Calculated properties

Task: estimate the ωB97M-V//ωB97X-D3(BJ) result for gaseous Ru(CO)2(PH3) (name: dicarbonyl(phosphine)ruthenium).
Answer: Ru 4d share of the orbital emptied by vertical ionization 81 %, Ru 5s share of the orbital emptied by vertical ionization 14 % and root-mean-square radius of the orbital emptied by vertical ionization 1.3 Å

Q: What does ωB97M-V//ωB97X-D3(BJ) give for gaseous Ru(PF3)4 (name: tetrakis(trifluorophosphine)ruthenium)?
A: The Ru 4d share of the orbital emptied by vertical ionization is 58 %, the P 3p share of the orbital emptied by vertical ionization is 19 %, the P 3s share of the orbital emptied by vertical ionization is 9 %, the F 2p share of the orbital emptied by vertical ionization is 8 %, the share of the orbital emptied by vertical ionization that lies outside the free atoms' occupied shells is 5 % and the root-mean-square radius of the orbital emptied by vertical ionization is 1.7 Å.

Q: What does ωB97M-V//ωB97X-D3(BJ) give for gaseous RuCpMe (name: (cyclopentadienyl)(methyl)ruthenium)?
A: The Ru 4d share of the orbital emptied by vertical ionization is 77 %, the C 2p share of the orbital emptied by vertical ionization is 20 % and the root-mean-square radius of the orbital emptied by vertical ionization is 1.4 Å.